At the HISS+SOC level, Bi2 Ca1 O4(010) [Fdd2, no. 43] (14.9 Å slab) (remark: doubtful: it includes the strain energy of another functional's geometry) shows a surface energy σ of 0.29 J/m^2.
According to r²SCAN+rVV10, Co4 Ir2 Mo1 Ta1 [Amm2, no. 38] has a mean density of states in a window of roughly ±0.4 eV centred on E_F of 0.623 states/eV per atom, a spin polarisation in the vicinity of the Fermi level of -23.49 % and a largest local spin magnetic moment μ_spin of 1.248 Bohr magnetons.